First-principles data

We ran TPSS on Mg2HfO4 (C2/m, No. 12) and found that its harmonic mean of the directional hole effective masses is 0.899 m₀ and its median optical excitation energy is 9.346 eV.
When Na4CdAs2 (R-3m) (+2.4% biaxial strain in the (0001) plane) is calculated with r²SCAN, the harmonic mean of the directional hole effective masses is 0.707 m₀, the strain energy is 4.985 meV atom⁻¹ and the mean in-plane stress σ_∥ (positive = tensile) is 1.130 GPa.
When RaMnTeO6 (P312, No. 149) (pressurized to 4 GPa) is calculated with AK13, the harmonic mean of the directional hole effective masses is 2.776 m₀ and the largest local spin magnetic moment μ_spin is 2.914 Bohr magnetons.
We ran r²SCAN on MgTl2CdF6 (P4/mmm, No. 123) (remark: doubtful) and found that its harmonic mean of the directional hole effective masses is 0.902 m₀.
When BaSrSn4O6 (Amm2, No. 38) is calculated with r²SCAN, the harmonic mean of the directional hole effective masses is 0.309 m₀.
We ran SCAN on LiBaYICl5 (P1, No. 1) (remark: doubtful) and found that its harmonic mean of the directional hole effective masses is 4.156 m₀.
When In3Ga5Se5S3 (P3m1, No. 156) ((0001) biaxial strain, ε = -1.5%) is calculated with r2SCAN+D3(BJ), the harmonic mean of the directional hole effective masses is 0.432 m₀, the strain energy is 4.388 meV atom⁻¹ and the mean in-plane stress σ_∥ (positive = tensile) is -1.818 GPa.
When HoKSe2 (R-3m, No. 166) is calculated with r2SCAN+SOC, the harmonic mean of the directional hole effective masses is 0.411 m₀, the largest local spin magnetic moment μ_spin is 3.762 Bohr magnetons and the maximum on-site orbital magnetic moment (absolute value) is 0.990 Bohr magnetons.
When B6As5Sb (Cm, No. 8) ((001) biaxial strain, ε = +2%) is calculated with r²SCAN, the harmonic mean of the directional hole effective masses is 0.218 m₀, the strain energy is 10.64 meV atom⁻¹ and the mean in-plane stress σ_∥ (positive = tensile) is 5.773 GPa.
When ScNbO4 (P-4m2, No. 115) is calculated with WC, the harmonic mean of the directional hole effective masses is 1.296 m₀.
We ran EV93 on PH4Br (P4/nmm, No. 129) and found that its harmonic mean of the directional hole effective masses is 2.580 m₀.
We ran GGA-PBEsol on AgAl2S3I (Cm, No. 8) (remark: doubtful) and found that its harmonic mean of the directional hole effective masses is 1.028 m₀.